When tetragonal TiCuGe (No. 129) is calculated with DFT (r2SCAN), the density is 7.05 g/cm3, the energy above the convex hull of competing phases is 12 meV atom⁻¹, the cohesive energy (E<sub>coh</sub>) is 4.62 eV/atom and the DOS(E<sub>F</sub>) is 0.43 per eV per atom.
When a neutral missing Gd atom (V<sub>Gd</sub>) in monoclinic Gd<sub>12</sub>Al<sub>12</sub>O<sub>35</sub> (No. 6) (Gd-rich) is calculated with DFT (r2SCAN), the ΔE<sub>f</sub> is 3.39 eV.
We ran r2SCAN+rVV10 on the (110) facet of tetragonal Tl<sub>4</sub>TiO<sub>4</sub> (No. 82) and found that its surface energy γ is 0.23 J m-2.
We ran DFT (r2SCAN) on orthorhombic Y<sub>2</sub>Ge<sub>5</sub> (No. 59) (remark: with most of the surface rearranged) and found that its elongation of the equilibrium crystal shape is 1.25, its equilibrium morphology flatness is 1.06, its area fraction of the dominant facet family in the Wulff shape is 37 %, its average surface energy γ<sub>avg</sub> of the Wulff particle is 0.91 J m-2, its formation energy of a 5-nanometer particle is -0.399 eV/atom and its equilibrium crystal shape (ECS) sphericity Ψ is 0.94.
We ran HSE06+D3 on triclinic PdMo<sub>13</sub>S<sub>26</sub> (No. 2) and found that its V/N is 17.1 Å^3/atom.
When monoclinic Ba<sub>3</sub>Ca<sub>2</sub>Si<sub>2</sub>N<sub>6</sub> (No. 15) is calculated with DFT (r2SCAN), the V/N is 17.2 Å^3/atom.
We ran DFT (r2SCAN) on monoclinic LiSi<sub>2</sub>N<sub>3</sub> (No. 9) and found that its calculated smallest direct gap is 5.16 eV.
When Al2S3 (R-3c) is calculated with HSE06+D3, the net spin moment is 0.00 μB per atom.
We ran DFT (r2SCAN) on trigonal LaGeAsO<sub>6</sub> (No. 149) and found that its B<sub>0</sub> is 167 GPa.
We ran DFT (r2SCAN) on monoclinic La<sub>2</sub>ScZrN<sub>4</sub> (No. 10) and found that its density is 6.66 g/cm3, its energy above the convex hull of competing phases is 86 meV atom⁻¹, its cohesive energy (E<sub>coh</sub>) is 6.32 eV/atom and its DOS(E<sub>F</sub>) is 0.17 per eV per atom.
We ran DFT (r2SCAN) on trigonal Sc<sub>2</sub>Zr<sub>3</sub>C<sub>4</sub>Cl<sub>2</sub> (No. 164) and found that its density is 4.71 g/cm3, its cohesive energy (E<sub>coh</sub>) is 6.65 eV/atom and its DOS(E<sub>F</sub>) is 0.125 per eV per atom.
When the (101) facet of monoclinic LiMgMnIn<sub>13</sub>GaAs<sub>16</sub> (No. 5) is calculated with r2SCAN+rVV10, the surface energy γ is 0.71 J m-2.
When hexagonal ScHfSb (No. 194) (spin polarization neglected) is calculated with DFT (r2SCAN), the calculated band-gap energy is 0.00 eV.
We ran r2SCANh on triclinic Ti<sub>15</sub>Sn<sub>4</sub>WO<sub>40</sub> (No. 1) and found that its calculated band-gap energy is 0.95 eV.
When monoclinic Na<sub>2</sub>AsSe<sub>2</sub>S (No. 12) is calculated with hybrid DFT (HSE06), the calculated smallest direct gap is 2.47 eV.
When CeTe2O6 (P21/c) is calculated with DFT (r2SCAN), the density is 5.80 g/cm3, the energy above the convex hull of competing phases is 30 meV atom⁻¹ and the cohesive energy (E<sub>coh</sub>) is 4.76 eV/atom.